Mo(110) on CaTiO3(100) (orthorhombic perovskite structure) was studied in r²SCAN+rVV10 with HSE06 band edges, where its n-type Schottky barrier equals 0.102 eV.

Within r²SCAN+rVV10, I4/mcm Cr5B3(001) on R-3m Bi2Te3(0001) (remark: this method failed a lab check: work of separation) is found to have a work per unit area to separate the interface into two free surfaces of 2.71 J m⁻².

Within r²SCAN, Ti4GeN3 in P63/mmc is found to have a shear modulus G of 141 GPa and a Young's modulus (Y) of 350 GPa.

cubic InP in #216 was studied in HSE, where its calculated bandgap energy equals 1.42 eV. Experiment gives it a band gap of 1.35 eV (sphalerite, at Γ).

Within r²SCAN+rVV10, cubic FeS2(100) covered by fcc Cu(100) (remark: this method failed a lab check: work of separation) is found to have a work per unit area to separate the interface into two free surfaces of 1.76 J m⁻².

Cmcm NiB(010) on P3121 Te(10-10) was studied in r²SCAN+rVV10 with HSE06 band edges (remark: this method failed a lab check: a barrier's change between two metals on one substrate), where its n-type Schottky barrier equals 0.212 eV and its p-type Schottky barrier equals 0.199 eV.

Within r²SCAN+rVV10, cubic Si(110) covered by cubic RbI(100), fit 4 is found to have a work per unit area to separate the interface into two free surfaces of 0.328 J m⁻², a shortest film–substrate distance of 2.66 angstrom and an interface dipole potential step ΔV of -1.67 eV.

The (103) surface of CaZr2Ir2 in I4/mmm was studied in r²SCAN, where its surface formation energy equals 1.48 J m⁻².

B27-TiB(001) covered by cubic RuAl(110), fit 3 was studied in r²SCAN+rVV10, where its work per unit area to separate the interface into two free surfaces equals 4.58 J m⁻², its shortest film–substrate distance equals 1.98 angstrom and its junction contact potential equals 1.26 eV.

cubic SrPd2(111) covered by fcc Pt(111) was studied in r²SCAN+rVV10, where its work per unit area to separate the interface into two free surfaces equals 2.92 J m⁻², its shortest film–substrate distance equals 2.72 angstrom and its junction contact potential equals 2.97 eV.

Within r²SCAN+rVV10 with HSE06 band edges, rhombohedral MgCN2(11-20) grown on triclinic CaGe2O5(10-1), fit 2 is found to have a valence-band offset (MgCN2 minus CaGe2O5) of 1.92 eV and a conduction-band offset (MgCN2 minus CaGe2O5) of 2.27 eV.

orthorhombic Sr2Si(100) covered by CsCl-type TmTl(110) was studied in r²SCAN+rVV10, where its shortest film–substrate distance equals 3.07 angstrom and its interface dipole potential step ΔV equals 1.96 eV.

fcc Au(111) covered by CsCl-type TmTl(111), fit 2 was studied in r²SCAN+rVV10, where its work per unit area to separate the interface into two free surfaces equals 2.45 J m⁻², its shortest film–substrate distance equals 2.79 angstrom and its junction contact potential equals -2.42 eV.

Fd-3m La2Zr2O7(110) on Fm-3m LiI(110) was studied in r²SCAN+rVV10, where its work per unit area to separate the interface into two free surfaces equals 0.514 J m⁻², its shortest film–substrate distance equals 1.82 angstrom and its interface dipole potential step ΔV equals -1.09 eV.

Within r²SCAN+rVV10, InSe(0001) [P-6m2] covered by α-Li3N(10-10) is found to have a work per unit area to separate the interface into two free surfaces of 0.388 J m⁻², a shortest film–substrate distance of 2.55 angstrom and an interface dipole potential step ΔV of -1.57 eV.

tetragonal MoO2(100) covered by tetragonal Mo5Si3(101) was studied in r²SCAN+rVV10, where its work per unit area to separate the interface into two free surfaces equals 2.79 J m⁻², its shortest film–substrate distance equals 1.86 angstrom and its junction contact potential equals -1.97 eV.

Within r²SCAN+rVV10, trigonal SrZn2As2(10-11) covered by face-centered cubic Ag(100) (remark: this method failed a lab check: work of separation) is found to have a work per unit area to separate the interface into two free surfaces of 0.997 J m⁻².

orthorhombic RuSb2(101) covered by rhombohedral NaTlO2(10-14) was studied in r²SCAN+rVV10, where its work per unit area to separate the interface into two free surfaces equals 1.29 J m⁻², its shortest film–substrate distance equals 2.06 angstrom and its interface dipole potential step ΔV equals -0.861 eV.

cubic PbSe(100) covered by orthorhombic Ge2ON2(010) was studied in r²SCAN+rVV10, where its work per unit area to separate the interface into two free surfaces equals 0.888 J m⁻², its shortest film–substrate distance equals 2.28 angstrom and its interface dipole potential step ΔV equals 1.39 eV.

B2 CaO was studied in HSE, where its calculated bandgap energy equals 4.48 eV. Experiment gives CaO (rocksalt, Fm-3m) a band gap of 6.9 eV.

Within r²SCAN+rVV10, cubic CaF2(111) covered by cubic LaMg(100) (remark: this method failed a lab check: work of separation) is found to have a work per unit area to separate the interface into two free surfaces of 0.492 J m⁻².

Within r²SCAN+rVV10, tetragonal HfH2(101) covered by α-Al(100), fit 2 is found to have a work per unit area to separate the interface into two free surfaces of 2.23 J m⁻², a shortest film–substrate distance of 2.17 angstrom and a junction contact potential of 0.540 eV.

Within r²SCAN+rVV10 with HSE06 band edges, Co(0001)/single-layer ZrSe2 (remark: this method failed a lab check: a barrier's change between two contacts, against spectra) is found to have an n-type Schottky barrier of 0.276 eV and a p-type Schottky barrier of 0.766 eV.

Within r²SCAN+rVV10, C2/m In2Ge2O7(010) on P3121 Se(10-10) is found to have a work per unit area to separate the interface into two free surfaces of 0.554 J m⁻², a shortest film–substrate distance of 2.54 angstrom and an interface dipole potential step ΔV of 0.960 eV.